Computed values

HSE predicts that a neutral Al vacancy in Cu2ZnAlTe4 [I-42m] (32-atom cell, from the pure elements) (remark: doubtful: it includes the strain energy of another functional's geometry) has an energy of formation of 3.68 eV.
optB88-vdW gives distorted 1T-NbTe<sub>2</sub> a DOS within ~0.4 eV of E<sub>F</sub> of 0.473 states/eV per atom.
HSE gives CrNiP<sub>2</sub>Sr [I-4m2] (remark: doubtful: it includes the strain energy of another functional's geometry) a heat of formation of -0.60 eV atom⁻¹.
SOGGA11-X gives molybdenum substituting for phosphorus in chalcopyrite-type CuN<sub>2</sub>P (25% Mo) (remark: doubtful: differences from other cells or methods may come from unequal k-meshes, smearings or other settings) a maximum site-projected spin moment of 0.850 μ_B.
EAM (force field) predicts that Au<sub>8</sub>Ti [I4/mmm] has an elastic stiffness constant C<sub>44</sub> of 41.09 GPa, a maximum zone-centre phonon frequency ω<sub>max</sub> of the modelled cell of 189.8 cm^-1, a Voigt-Reuss-Hill Poisson ratio ν<sub>VRH</sub> of 0.420, a longitudinal wave velocity of the polycrystalline aggregate of 3.315 km/s, a polycrystalline transverse sound velocity of 1.228 km/s and a Debye temperature derived from elastic moduli of 160.7 K.
HISS gives platinum substituting for nickel (site 1 of 2) in HfNi<sub>6</sub>Ta [P-6m2] (1 in 18) a DOS within ~0.4 eV of E<sub>F</sub> of 0.253 states/eV per atom.
PET-OMat-S (machine-learned potential) gives CdCsLiTe<sub>2</sub> [I-4m2] a bulk modulus K of 17 GPa.
LDA gives the Li<sub>2</sub>S (11-20) surface [P6<sub>3</sub>/mmc] (3.9 Å film) an EA of 1.96 eV.
r²SCAN predicts that Ti substituting for La (site 2 of 2) in La2YScO6 [R3] (1 in 6) has a total spin moment per cell of 1 μ_B and a maximum site-projected spin moment of 0.789 μ_B.
HSE predicts that MgZn2HgSe2Te2 [Pm] has a hole effective mass (harmonic mean over directions) of 0.254 m₀ and an E<sub>mix</sub> (ref. Zn<sub>3</sub>HgSe<sub>2</sub>Te<sub>2</sub> and Mg<sub>3</sub>HgSe<sub>2</sub>Te<sub>2</sub>, both Amm2) of 7.594 meV atom⁻¹.
HSE gives a neutral arsenic-on-phosphorus antisite in AlAs<sub>3</sub>B<sub>3</sub>P [Pm] (32-atom cell) a DOS within ~0.4 eV of E<sub>F</sub> of 0.006 states/eV per atom.
r²SCAN predicts that the Cu<sub>3</sub>MgNi<sub>2</sub> (0001) surface [R-3m] (18.8 Å film) has an E<sub>vac</sub> − E<sub>F</sub> of 4.22 eV.
r2SCAN+D3(BJ) gives a sheet of AuInTe<sub>2</sub> [Pccm] (1 layer) a heat of formation of -0.15 eV atom⁻¹.
r²SCAN predicts that a neutral aluminum-on-phosphorus antisite in ordered In<sub>0.5</sub>Al<sub>0.5</sub>P<sub>0.25</sub>Sb<sub>0.75</sub> [P-4m2] (32-atom cell) has a mean outward NN displacement Δr around the defect of 0.065 Å and a maximum host-atom displacement of 0.085 Å.
HSE predicts that a neutral silver vacancy in a sheet of AgCl<sub>3</sub>Co (20-atom cell) (remark: not the ground state) has an E<sub>vac</sub> − E<sub>F</sub> of 7.22 eV.
rev-vdW-DF2 gives S<sub>2</sub>Te<sub>4</sub>Zr<sub>3</sub> [R3] a DOS within ~0.4 eV of E<sub>F</sub> of 0.305 states/eV per atom.
GGA-PBEsol predicts that Mn substituting for Ni in KNa2NiO2 [I4/mmm] (1 in 5) (remark: doubtful: two programs disagree under PBEsol) has a maximum site-projected spin moment of 3.212 μ_B.
r²SCAN predicts that Ca<sub>3</sub>GaMg<sub>2</sub> [Cmmm] has a heat of formation of -0.22 eV atom⁻¹.
GGA-PBEsol predicts that a neutral silicon vacancy (next to 4 Mo, 1 Nb and 5 Si) in Mo<sub>2</sub>NbSi<sub>8</sub>W [P4/mmm] (48-atom cell) has a DOS within ~0.4 eV of E<sub>F</sub> of 0.293 states/eV per atom.
r²SCAN gives the Ir<sub>2</sub>Ni (001) surface [I4/mmm] (21.6 Å film) a surface energy σ of 3.17 J/m².
r²SCAN predicts that carbon substituting for nitrogen (site 3 of 5) in AlAsGa<sub>5</sub>N<sub>5</sub> [Cm] (1 in 15) has a DOS within ~0.4 eV of E<sub>F</sub> of 0.024 states/eV per atom.
SevenNet-0 (machine-learned potential) predicts that boron substituting for carbon in CMgN<sub>2</sub> [I-42d] (1 in 8) has a ΔE<sub>sub</sub> of 0.40 eV.
rev-vdW-DF2 gives a neutral bromine vacancy in BrHIY [P-6m2] (32-atom cell) a total spin moment per cell of 1 μ_B and a maximum site-projected spin moment of 0.146 μ_B.
HISS predicts that the (110) surface of Ca2Mg3Y [P4/mmm] (10.8 Å film) has a calculated electronic band gap of 0.00 eV.
r²SCAN gives the (101) surface of Y3CuZn2 [P4/mmm] (13.2 Å film) a mean nearest-neighbour (NN) spacing of 2.928 Å, a separation of the film's two opposite outermost atomic planes of 12.68 Å and a min. internuclear distance of 2.783 Å.
HISS gives CdK<sub>2</sub>O<sub>2</sub> [Pbcn] a calculated electronic band gap of 3.39 eV.
r²SCAN gives AuNi<sub>3</sub>Sb<sub>4</sub>Sr<sub>2</sub> [C222] a DOS within ~0.4 eV of E<sub>F</sub> of 0.484 states/eV per atom.
GGA-PBEsol gives a (110) film of Fe4Ge (about 9 Å thick, with Co for the outermost Fe) an E<sub>vac</sub> − E<sub>F</sub> of 4.61 eV.
HSE predicts that a neutral gallium vacancy (site 6 of 6) in As<sub>5</sub>Ga<sub>6</sub>InP<sub>2</sub> [Cm] (42-atom cell, from the pure elements) (remark: doubtful: it includes the strain energy of another functional's geometry) has an energy of formation of 4.41 eV.
HSE gives the ordered YPt<sub>2</sub>In<sub>0.5</sub>Ga<sub>0.5</sub> (10-10) surface [P-3m1] (3.8 Å film) an E<sub>vac</sub> − E<sub>F</sub> of 3.66 eV.
SOGGA predicts that the Pt<sub>4</sub>Rh (0001) surface [R-3m] (11.2 Å film) has a calculated electronic band gap of 0.00 eV.
r²SCAN gives the CuRbTe<sub>3</sub> (001) surface [C2/c] (11.5 Å film) a surface energy σ of 0.25 J/m².